Ta2MoSi6 (C222) was studied in DFT-PBE (remark: doubtful: it includes the strain energy of another functional's geometry), where its formation energy per atom equals -0.45 eV/atom. Within DFT-PBEsol, HgSnSeTe (No. 123) is found to have a formation energy per atom of -0.24 eV/atom. Within DFT (LDA), TaWSe4 (P-3m1) (remark: doubtful: it includes the strain energy of another functional's geometry) is found to have a formation energy per atom of -0.71 eV/atom. Al3P2As (No. 156) was studied in DFT-PBEsol (remark: doubtful: it includes the strain energy of another functional's geometry), where its formation energy per atom equals -0.52 eV/atom.